Computed values

With harmonic transition-state theory on r2SCAN+rVV10//rev-vdW-DF2, we obtain for *BCl3 → *BCl2 + *Cl over Mo(321) (remark: the same calculation in rev-vdW-DF2 missed its lab check on barriers; a reactant or product has no intact minimum) a decadic logarithm of the forward rate coefficient in s⁻¹ at 200 °C of 12.5, a decadic logarithm of the forward rate coefficient in s⁻¹ at 300 °C of 12.6, a decadic logarithm of the forward rate coefficient in s⁻¹ at 400 °C of 12.6 and a log10 of the reactive sticking probability at 300 °C of 0.0.